K₂NiP₂ (Cmcm, no. 63) | r2SCAN | net moment: 0.0 μB/atom
GdMnOsH₆ (F4̄3m, no. 216) | r2SCAN | net moment: 0.3 μB/atom
CsTaTe₃ (C222₁, no. 20) | r2SCAN+rVV10 | net moment: 0.0 μB/atom
CaCd₂N (P4/nmm, no. 129) | PBE | net moment: 0.0 μB/atom
TiNF (Pmmn, no. 59) | r2SCAN+rVV10 | net moment: 0.0 μB/atom
Pb₂SiN₄ (Fd3̄m, no. 227) | r2SCAN | net moment: 0.0 μB/atom
Na2BaNiSi3 (Cmcm) | r2SCAN+rVV10 | net moment: 0.0 μB/atom
U₃Fe₃Sb₄ (I4̄3d, no. 220) | r2SCAN+rVV10 | net moment: 0.0 μB/atom